r2SCAN+rVV10 run on bare wurtzite ZnO(10-10), top Zn atom (originally bonded to 3 O) carrying 2 Cl and 2 THF (the surface has 2 H on its O atoms), 1.34 nm² cell (remark: a state may be metastable) finished: Bader net atomic charge (NAC) of Zn = 1.32 e, total Bader charge of the ligands = -1.22 e, Δz(Zn), outward positive = 2.33 Å, shortest bond length between the Zn atom and the surface = 1.95 Å, remaining back-bond count of the Zn atom to the surface = 1
r2SCAN+rVV10 run on ZnF₂(110), top Zn atom (originally bonded to 5 F) carrying 2 CH3 (the surface has 2 F fewer), 1.65 nm² slab cell (remark: a state may be metastable) finished: Bader net atomic charge (NAC) of Zn = 0.90 e, total Bader charge of the ligands = -0.83 e, Δz(Zn), outward positive = 2.60 Å, remaining back-bond count of the Zn atom to the surface = 0.0